First-principles data

Formula  Space group  System  Theory  Remark  N(E) within ~0.2 eV of EF [states/eV per atom]
Ca2Zn3Al intermetallic  Cm  (010) surface plane, thickness t = 8.9 Å  SOGGA  -  0.634
MgSc3Ir2  P4/mmm  (110) surface, 4.4 Å film  PBEsol  -  0.920
ScHf2Zr4 intermetallic  R-3m  (0001) surface plane, thickness t = 17.9 Å  r2SCAN+SOC  -  1.098
Ta5W4Al intermetallic  P4/mmm  (110) surface plane, thickness t = 6.9 Å  HSE06  doubtful  0.686